First-principles data

[r2SCAN meta-GGA] Mg4ScZr2 [#139]: magnetization = 0.043 T, spin polarization ratio at the Fermi level = 26 %